amorphous In-Ga-Zn-O (In:Ga:Zn = 1:3:6), O atom (bonded to 2 Ga and 2 Zn; 3.80 Å from the defect) at interstitial H (charge +1; as a hydroxyl; nearest metals Zn at 2.3 Å, Ga at 2.5 Å, Ga at 2.6 Å, Zn at 2.7 Å and Ga at 3.1 Å) by HSE06 on r2SCAN geometries (remark: such values missed their lab check; a learned potential made the glass) -> ¹⁷O C_Q -2.35 MHz
amorphous In-Ga-Zn oxide (In:Ga:Zn = 2:1:3), O atom (bonded to 4 In at 2.08 to 2.40 Å), defect-free, quenched sample 6 by HSE06 on r2SCAN geometries (remark: such values missed their lab check; a learned potential made the glass) -> ¹⁷O C_Q -2.50 MHz
amorphous gallium zinc oxide with an atomic Ga:Zn ratio of 1:2, O atom (bonded to 1 Ga and 2 Zn at 1.82 to 2.00 Å), quenched, defect-free, sample ID 7 by HSE06 on r2SCAN geometries (remark: such values missed their lab check; a learned potential made the glass) -> ¹⁷O C_Q 2.49 MHz
amorphous In-Ga-Zn oxide (In:Ga:Zn = 5:1:6), O atom (bonded to 2 In and 2 Zn; 3.18 Å from the defect) at an O vacancy (charge +2; the missing O was bonded to 2 In and 2 Zn; nearest metals In at 2.2 Å, Zn at 2.5 Å, Zn at 2.5 Å, Zn at 2.9 Å and Zn at 3.2 Å) by LAK on r2SCAN geometries (remark: such values missed their lab check; a learned potential made the glass; includes a lasting rearrangement of the glass) -> ¹⁷O C_Q -2.36 MHz
amorphous In-Ga-Zn oxide (In:Ga:Zn = 3:2:1), O atom (bonded to 2 In and 2 Ga at 1.84 to 2.51 Å), defect-free, quenched sample 4 by HSE06 on r2SCAN geometries (remark: such values missed their lab check; a learned potential made the glass; the sign means little, as η is near 1) -> ¹⁷O C_Q -3.36 MHz
amorphous gallium zinc oxide with an atomic Ga:Zn ratio of 1:1, O atom (bonded to 1 Ga and 2 Zn; 3.42 Å from the defect) at interstitial H (charge +1; as a hydroxyl; nearest metals Ga at 2.4 Å, Zn at 2.4 Å, Ga at 3.0 Å, Zn at 3.1 Å and Zn at 3.5 Å) by LAK on r2SCAN geometries (remark: such values missed their lab check; a learned potential made the glass; the sign means little, as η is near 1) -> ¹⁷O C_Q 3.95 MHz
amorphous indium gallium oxide with an atomic In:Ga ratio of 1:2, O atom (bonded to 3 Ga; 2.64 Å from the defect) at an O vacancy (charge +2; the missing O was bonded to 2 Ga; nearest metals Ga at 2.2 Å, Ga at 2.7 Å, Ga at 2.9 Å, In at 3.4 Å and In at 3.5 Å) by r2SCAN meta-GGA (remark: such values missed their lab check; a learned potential made the glass) -> ¹⁷O C_Q 5.06 MHz, EFG tensor asymmetry 0.53
low-density amorphous InGaZnO₄ (5.53 g/cm³), O atom (bonded to 2 In, 1 Ga and 1 Zn; 3.93 Å from the defect) at an O vacancy with one H 2.7 Å away (charge -1; as H on metal; the missing O was bonded to 2 In and 1 Zn; the metals nearest to the vacant site are Zn at 1.7 Å, In at 1.7 Å, In at 2.3 Å, Zn at 3.2 Å and In at 3.3 Å) by HSE06 on r2SCAN geometries (remark: such values missed their lab check; a learned potential made the glass; metals trap two of the electrons, and in HSE06 such forms are almost never as stable as charge +1) -> ¹⁷O C_Q 1.48 MHz
amorphous indium zinc oxide with an atomic In:Zn ratio of 2:1, O atom (bonded to 3 In; 3.97 Å from the defect) at an O vacancy (charge +2; the missing O was bonded to 2 In and 1 Zn; nearest metals In at 2.4 Å, Zn at 2.6 Å, In at 2.8 Å, In at 3.0 Å and In at 3.1 Å) by HSE06 on r2SCAN geometries (remark: such values missed their lab check; a learned potential made the glass) -> ¹⁷O C_Q 4.84 MHz
amorphous In-Ga-Zn oxide (In:Ga:Zn = 1:4:1), O atom (bonded to 1 In and 2 Ga at 1.83 to 2.23 Å), defect-free, quenched sample 8 by HSE06 on r2SCAN geometries (remark: such values missed their lab check; a learned potential made the glass) -> ¹⁷O C_Q 5.82 MHz
amorphous gallium zinc oxide with an atomic Ga:Zn ratio of 2:1, O atom (bonded to 1 Ga and 2 Zn; 3.22 Å from the defect) at an O vacancy (charge +2; the missing O was bonded to 2 Ga and 1 Zn; nearest metals Zn at 2.2 Å, Ga at 2.7 Å, Ga at 3.3 Å, Ga at 3.5 Å and Zn at 3.5 Å) by HSE06 on r2SCAN geometries (remark: such values missed their lab check; a learned potential made the glass) -> ¹⁷O C_Q 5.86 MHz
amorphous indium gallium oxide with an atomic In:Ga ratio of 1:5, O atom (bonded to 3 Ga at 1.83 to 1.93 Å), quenched, defect-free, sample ID 6 by r2SCAN meta-GGA (remark: such values missed their lab check; a learned potential made the glass) -> ¹⁷O C_Q 5.21 MHz, EFG tensor asymmetry 0.17
amorphous In-Ga-Zn oxide (In:Ga:Zn = 1:2:1), O atom (bonded to 1 Ga and 2 Zn; 2.87 Å from the defect) at an O vacancy holding one H (charge +1; as H on metal; the missing O was bonded to 1 In, 1 Ga and 1 Zn; nearest metals Zn at 2.0 Å, Ga at 2.0 Å, In at 2.9 Å, Ga at 3.1 Å and Ga at 3.2 Å) by LAK on r2SCAN geometries (remark: such values missed their lab check; a learned potential made the glass) -> ¹⁷O C_Q 5.10 MHz
amorphous indium zinc oxide with an atomic In:Zn ratio of 1:5, O atom (bonded to 2 In and 3 Zn; to 2 In and 1 Zn without the defect; 3.03 Å from the defect) at an O vacancy holding one H (charge +1; as H on metal; the missing O was bonded to 1 In and 3 Zn; nearest metals Zn at 2.1 Å, Zn at 2.2 Å, Zn at 2.4 Å, In at 2.4 Å and Zn at 3.1 Å) by HSE06 on r2SCAN geometries (remark: such values missed their lab check; a learned potential made the glass) -> ¹⁷O C_Q 4.03 MHz
amorphous indium zinc oxide with an atomic In:Zn ratio of 5:1, O atom (bonded to 1 In and 3 Zn; 2.51 Å from the defect) at an O vacancy holding two H (charge 0; as two H on metals; the missing O was bonded to 2 In and 1 Zn; nearest metals Zn at 2.0 Å, In at 2.2 Å, In at 2.5 Å, Zn at 2.7 Å and In at 3.5 Å) by LAK on r2SCAN geometries (remark: such values missed their lab check; a learned potential made the glass; includes a lasting rearrangement of the glass) -> ¹⁷O C_Q 1.04 MHz
amorphous In-Ga-Zn-O (In:Ga:Zn = 1:3:2), O atom (bonded to 1 In and 2 Ga; 2.81 Å from the defect) at interstitial H (charge +1; as a hydroxyl; nearest metals Ga at 2.4 Å, In at 2.5 Å, In at 2.5 Å, Zn at 2.7 Å and Ga at 2.9 Å) by r2SCAN meta-GGA (remark: such values missed their lab check; a learned potential made the glass) -> ¹⁷O C_Q 3.34 MHz, EFG tensor asymmetry 0.63
amorphous In-Ga oxide (In:Ga = 2:1), O atom (bonded to 2 In and 1 Ga; 3.29 Å from the defect) at an O vacancy (charge 0; the missing O was bonded to 4 In; nearest metals In at 1.6 Å, In at 2.2 Å, In at 2.2 Å, In at 2.6 Å and In at 3.6 Å) by LAK on r2SCAN geometries (remark: such values missed their lab check; a learned potential made the glass) -> ¹⁷O C_Q 4.85 MHz
amorphous Ga2O3, O atom (bonded to 3 Ga; 2.38 Å from the defect) at interstitial H (charge -1; as H on metal; nearest metals Ga at 1.5 Å, Ga at 2.2 Å, Ga at 2.7 Å, Ga at 2.8 Å and Ga at 2.9 Å) by LAK on r2SCAN geometries (remark: such values missed their lab check; a learned potential made the glass; usually not the lowest form at this charge) -> ¹⁷O C_Q 6.08 MHz
amorphous In-Ga-Zn-O (In:Ga:Zn = 1:1:2), O atom (bonded to 1 Ga and 3 Zn; 3.00 Å from the defect) at an O vacancy holding one H (charge -1; as H on metal; the missing O was bonded to 1 In, 1 Ga and 2 Zn; nearest metals In at 2.0 Å, Zn at 2.0 Å, Zn at 2.1 Å, Ga at 2.2 Å and Zn at 3.4 Å) by r2SCAN meta-GGA (remark: such values missed their lab check; a learned potential made the glass; metals trap two of the electrons, and in HSE06 such forms are almost never as stable as charge +1) -> ¹⁷O C_Q 3.40 MHz, EFG tensor asymmetry 0.59
amorphous In-Ga-Zn-O (In:Ga:Zn = 2:1:2), O atom (bonded to 3 In and 1 Zn; 3.86 Å from the defect) at interstitial H (charge -1; as H on metal; nearest metals Zn at 1.6 Å, Ga at 2.9 Å, In at 3.0 Å, Zn at 3.0 Å and In at 3.5 Å) by HSE06 on r2SCAN geometries (remark: such values missed their lab check; a learned potential made the glass; usually not the lowest form at this charge) -> ¹⁷O C_Q 2.62 MHz
amorphous In-Ga-Zn oxide (In:Ga:Zn = 4:1:1), O atom (bonded to 1 In and 2 Ga; 2.86 Å from the defect) at an O vacancy (charge +2; the missing O was bonded to 2 In and 1 Ga; nearest metals In at 2.5 Å, Ga at 2.6 Å, In at 2.6 Å, In at 3.2 Å and In at 3.5 Å) by HSE06 on r2SCAN geometries (remark: such values missed their lab check; a learned potential made the glass; the sign means little, as η is near 1) -> ¹⁷O C_Q 3.25 MHz
amorphous In-Ga-Zn-O (In:Ga:Zn = 10:1:1), O atom (bonded to 3 In and 1 Zn; 3.67 Å from the defect) at an O vacancy (charge +2; the missing O was bonded to 3 In; nearest metals In at 1.8 Å, In at 2.4 Å, In at 2.5 Å, In at 3.2 Å and In at 3.3 Å) by HSE06 on r2SCAN geometries (remark: such values missed their lab check; a learned potential made the glass) -> ¹⁷O C_Q 3.83 MHz
amorphous indium zinc oxide with an atomic In:Zn ratio of 1:2, O atom (bonded to 2 In and 2 Zn; to 1 In and 3 Zn without the defect; 1.57 Å from the defect) at an O vacancy (charge +2; the missing O was bonded to 2 In and 2 Zn; nearest metals Zn at 1.9 Å, In at 1.9 Å, Zn at 2.0 Å, In at 2.5 Å and Zn at 3.0 Å) by HSE06 on r2SCAN geometries (remark: such values missed their lab check; a learned potential made the glass) -> ¹⁷O C_Q -2.66 MHz
amorphous In-Ga-Zn-O (In:Ga:Zn = 2:3:1), O atom (bonded to 2 In and 1 Ga; 3.81 Å from the defect) at an O vacancy holding two H (charge +2; as one H on metal and a hydroxyl; the missing O was bonded to 1 In and 2 Ga; nearest metals Ga at 1.8 Å, In at 2.2 Å, Ga at 2.5 Å, Ga at 3.4 Å and Ga at 3.8 Å) by HSE06 on r2SCAN geometries (remark: such values missed their lab check; a learned potential made the glass) -> ¹⁷O C_Q 3.33 MHz
In₂O₃ with an amorphous structure, O atom (bonded to 4 In; 3.09 Å from the defect) at an O vacancy with one H 2.1 Å away (charge -1; as H on metal; the missing O was bonded to 3 In; the metals nearest to the vacant site are In at 1.6 Å, In at 1.8 Å, In at 2.1 Å, In at 3.6 Å and In at 3.8 Å) by LAK on r2SCAN geometries (remark: such values missed their lab check; a learned potential made the glass; it may ionize in a larger cell; metals trap two of the electrons, and in HSE06 such forms are almost never as stable as charge +1) -> ¹⁷O C_Q -1.78 MHz
amorphous In-Ga-Zn-O (In:Ga:Zn = 3:1:1), O atom (bonded to 3 In and 1 Ga; to 2 In and 1 Ga without the defect; 3.12 Å from the defect) at an O vacancy with one H 2.9 Å away (charge -1; as H on metal; the missing O was bonded to 2 In, 1 Ga and 1 Zn; the metals nearest to the vacant site are Ga at 1.4 Å, In at 2.0 Å, In at 2.2 Å, Zn at 2.4 Å and Ga at 3.2 Å) by r2SCAN meta-GGA (remark: such values missed their lab check; a learned potential made the glass; the structure isn't a minimum in HSE06; it may ionize in a larger cell; metals trap two of the electrons, and in HSE06 such forms are almost never as stable as charge +1) -> ¹⁷O C_Q 3.15 MHz, EFG tensor asymmetry 0.12
amorphous gallium zinc oxide with an atomic Ga:Zn ratio of 5:1, O atom (bonded to 2 Ga and 1 Zn; 3.85 Å from the defect) at an O vacancy with one H 2.1 Å away (charge -1; as H on metal; the missing O was bonded to 3 Ga; the metals nearest to the vacant site are Ga at 1.5 Å, Ga at 1.6 Å, Ga at 2.1 Å, Ga at 3.2 Å and Zn at 3.3 Å) by HSE06 on r2SCAN geometries (remark: such values missed their lab check; a learned potential made the glass; metals trap two of the electrons) -> ¹⁷O C_Q -5.59 MHz